DFT results

NiMnTi2O6 in R3, at 300 K; r2SCAN+U; lattice thermal conductivity (a) 9.2 W/(m K); lattice thermal conductivity (b) 9.2 W/(m K); lattice thermal conductivity (c) 8.5 W/(m K)
orthorhombic silver aluminate; r2SCAN+SOC (remark: The undoped crystal's own electrons and holes change the coefficient by 10 μV/K or more up to 10¹⁸ per cm³ at 900 K, and the second set's often at heavier doping and lower temperature too. Those values hang on the gap, and on giving electrons and holes the same relaxation time. r2SCAN usually makes a gap too narrow. HSE06 gives these bands a gap of 2.35 eV); undoped Seebeck coefficient (900 K) -645 μV/K
Ba4Mn3TiO12 in R-3m; r2SCAN+U; highest phonon frequency 747 cm-1; mean phonon frequency 332 cm-1; Debye temperature of the mean phonon frequency 637 K; widest phonon gap 24 cm-1; zero point energy 61.7 meV/atom; isochoric specific heat at 298 K 0.413 J/(g K)
Sr7CaIr2O12 in R32; r²SCAN; volume 14.6 Å³ per atom